DFT results

Calculations on C2 Eu1 (space group No. 139) with r2SCAN yield a density of states within about 0.2 eV of the Fermi level of 1.556 states/eV per atom, a mean Fermi velocity of 0.804 10⁵ m/s, a spin polarisation near the Fermi level of 93.41 % and a largest spin moment on one atom of 6.634 μB.
With mBEEF, we obtain for a slab model of the (100) surface of Hf4 Ir1 Ru3 (film thickness ~11 Å, {110}-oriented with respect to the parent cubic axes) a density of states within about 0.2 eV of the Fermi level of 0.511 states/eV per atom.
Calculations on a (110) slab of Au3 Sb2 Sn2 (space group No. 12) (8.1 Å thick) with BLYP yield a density of states within about 0.2 eV of the Fermi level of 0.444 states/eV per atom.
Experimentally, Fe1 Ge2 (I4/mcm) has an ordered moment of 1 μB (for Fe, 4.2 K, approximate). Calculations on Fe1 Ge2 (space group No. 140) with HSE06 yield a density of states within about 0.2 eV of the Fermi level of 0.219 states/eV per atom, a spin polarisation near the Fermi level of 45.35 % and a largest spin moment on one atom of 2.561 μB.